DFT results

Formula & Case & Method & Remark & Result \\
\hline
Ru(CH3NC(CH3)NCH2)(Me-amd)(CO)2 adsorbed on Ru(10-15) & Me-amd: N,N'-dimethylacetamidinate & r²SCAN+rVV10//rev-vdW-DF2 & the same calculation in rev-vdW-DF2 missed its lab check; some starts fell apart, so it may be short-lived & formation energy (against Ru(s), CH4(g), NH3(g), H2O(g) and H2(g)) 8.90 eV \\
a-InGaZnO (In:Ga:Zn = 4:2:3) with one O atom replaced by Cl & at an O site originally bonded to In at 2.10 Å, In at 2.11 Å, In at 2.18 Å, Fermi level at the conduction band minimum, against ½Cl2 and ½O2 & HSE06 (relaxed in HSE06) & a learned potential made the glass; not checked against measurements; one site in one model; may include the glass's own relaxation & formation energy (charge +1) 0.94 eV \\
CH3CH2C adsorbed on Pt(111) & - & RPBE//rev-vdW-DF2 & the same calculation in rev-vdW-DF2 missed its lab check & formation energy (against CH4(g) and H2(g)) 2.30 eV \\
interstitial oxygen in amorphous indium zinc oxide (In:Zn = 5:1) & at a site where it rests at charge 0 as a peroxide ion, with O bonded to In at 2.13 Å, In at 2.21 Å, and O bonded to In at 2.14 Å, In at 2.33 Å, In at 2.63 Å, Fermi level at the conduction band minimum, against ½O2 & HSE06 & a learned potential made the glass; not checked against measurements, and a related check on crystals missed; one site in one model & formation energy (charge 0) 0.94 eV; formation energy (charge -2) 0.19 eV \\
substitutional F on the O site in amorphous In-Zn-O (In:Zn = 1:2) & mean over sites, Fermi level at the conduction band minimum, against ½F2 and ½O2 & DD-PBE0 & a learned potential made the glass; not checked against measurements; some sites trap no further electrons & formation energy (charge +1) -0.96 eV \\
Rh(CH₃C(CH₂)CH₃)(PF₃)₂ on the mixed Al/Rh termination of RhAl(110) & - & rev-vdW-DF2 & this method missed its lab check; a bond is so stretched that an adsorbate may be little more than its pieces; some starts fell apart, so it may be short-lived & formation energy (against Rh(s), CH4(g), HF(g), PH3(g) and H2(g)) -2.44 eV \\
N on O's site in amorphous In-Ga oxide (In:Ga = 1:1) & at an O site originally bonded to Ga at 1.82 Å, In at 2.03 Å, Ga at 2.11 Å, Fermi level at the conduction band minimum, against ½N2 and ½O2 & r2SCAN & a learned potential made the glass; not checked against measurements, and a related check on crystals missed; one site in one model & formation energy (charge +1) 5.01 eV \\
atomic H adsorbed on Al/Sc-terminated Al3Sc(111) precovered with 10.3 H per nm² & 1.16 nm² cell & optB88-vdW//rev-vdW-DF2 & the same calculation in rev-vdW-DF2 missed its lab check on clean surfaces & formation energy (against H2(g)) -0.16 eV; change in adsorption energy from the clean surface (positive if weaker) 0.28 eV \\
substitutional Cl on the O site in amorphous Ga-Zn-O (Ga:Zn = 2:1) & at an O site originally bonded to Ga at 1.84 Å, Ga at 1.86 Å, Ga at 1.87 Å, Fermi level at the conduction band minimum, against ½Cl2 and ½O2 & DD-PBE0 & a learned potential made the glass; not checked against measurements; one site in one model; the ion has left its site, so it's more like an interstitial near a neutral vacancy & formation energy (charge -1) 2.10 eV \\
CH₃C(O)NCH_ads on nickel (111) & - & rev-vdW-DF2 & this method missed its lab check & formation energy (against CH4(g), NH3(g), H2O(g) and H2(g)) 3.36 eV \\
interstitial molecular O₂ in amorphous In-Ga-Zn-O with In:Ga:Zn of 5:1:6 & at a site beside a void where it rests at charge 0 as a triplet O2 molecule, with O bonded to In at 2.64 Å, and O bonded to Zn at 2.29 Å, Zn at 2.38 Å, Fermi level at the conduction band minimum, against O2 gas & HSE06 & a learned potential made the glass; not checked against measurements, and a related check on crystals missed; without dispersion; one site in one model & formation energy (charge 0) 1.41 eV \\
MoO(HCl)(NH)Cl₃/β-Mo₂N(001) (mixed Mo/N termination) & - & r²SCAN+rVV10//rev-vdW-DF2 & the same calculation in rev-vdW-DF2 missed its lab check; may include the slab's own magnetism; some starts fell apart, so it may be short-lived & formation energy (against Mo(s), HCl(g), NH3(g), H2O(g) and H2(g)) -5.93 eV \\
CH₃N(CH₃)CH₂CH(CH₂)O on Al-terminated θ-CuAl₂(001) & - & optB88-vdW//rev-vdW-DF2 & the same calculation in rev-vdW-DF2 missed its lab check; the surface itself rearranges & formation energy (against CH4(g), H2O(g), NH3(g) and H2(g)) 2.16 eV \\
CH3CHC adsorbed on Si-terminated TiSi(210) (axes b < c < a) & - & rev-vdW-DF2 & this method missed its lab check & formation energy (against CH4(g) and H2(g)) 2.68 eV \\
cyclo-CCH₂CH₂CHCHCHCH₂CH adsorbed on Rh(211) & - & RPBE//rev-vdW-DF2 & the same calculation in rev-vdW-DF2 missed its lab check & formation energy (against CH4(g) and H2(g)) 9.06 eV \\
CH3CHC adsorbed on Si-terminated tetragonal MoSi2(112) & - & RPBE//rev-vdW-DF2 & the same calculation in rev-vdW-DF2 missed its lab check; the surface itself rearranges & formation energy (against CH4(g) and H2(g)) 3.55 eV \\
an O vacancy in amorphous In-Ga-Zn oxide (In:Ga:Zn = 3:2:1) & mean over 3 sites with 1 In + 1 Ga + 1 Zn around the O site, Fermi level at the conduction band minimum, against ½O2 & HSE06 & a learned potential made the glass; not checked against measurements & formation energy (charge +2) 3.55 eV \\
Ir(CH₂CCH₂)_ads on iridium (211) & - & RPBE//rev-vdW-DF2 & the same calculation in rev-vdW-DF2 missed its lab check & formation energy (against Ir(s), CH4(g) and H2(g)) 3.12 eV \\
substitutional N on the O site in amorphous Ga-Zn-O (Ga:Zn = 1:2) & at an O site originally bonded to Zn at 1.95 Å, Zn at 1.97 Å, Zn at 2.00 Å, Zn at 2.02 Å, Fermi level at the conduction band minimum, against ½N2 and ½O2 & HSE06 & a learned potential made the glass; not checked against measurements, and a related check on crystals missed; a single hole may be bound too weakly; one site in one model & formation energy (charge 0) 4.42 eV \\
interstitial molecular O₂ in amorphous In-Ga-Zn-O with In:Ga:Zn of 3:1:2 & at a site beside a void where it rests at charge 0 as a triplet O2 molecule, with O bonded to no metal, and O bonded to no metal, Fermi level at the conduction band minimum, against O2 gas & HISS & a learned potential made the glass; not checked against measurements, and a related check on crystals missed; without dispersion; one site in one model; includes a lasting rearrangement of the glass & formation energy (charge -2) -1.35 eV \\
NH₂NH adsorbed on the Mo(110) surface precovered with 8.0 × 10^14 O atoms/cm² & 1.12 nm² cell & r²SCAN+rVV10//rev-vdW-DF2 & the same calculation in rev-vdW-DF2 missed its lab check on clean surfaces & formation energy (against NH3(g) and H2(g)) -0.13 eV; change in adsorption energy from the clean surface (positive if weaker) 0.22 eV \\
cyclo[CH(SiI)CHCHCHCH] adsorbate on CsCl-type RuSi(110), Ru/Si-terminated & - & rev-vdW-DF2 & this method missed its lab check & formation energy (against HI(g), SiH4(g), CH4(g) and H2(g)) 3.03 eV \\
CH₃NH on the Si-terminated (110) surface of Mo₅Si₃ & - & rev-vdW-DF2 & this method missed its lab check & formation energy (against CH4(g), NH3(g) and H2(g)) -0.41 eV \\
SiClN(C(CH3)(NCH3))(CH3) adsorbed on Sc/Si-terminated ScSi(010) (axes c < a < b) & - & rev-vdW-DF2 & this method missed its lab check; the program warned about an electronic state; some starts fell apart, so it may be short-lived & formation energy (against CH4(g), NH3(g), SiH4(g), HCl(g) and H2(g)) 1.02 eV \\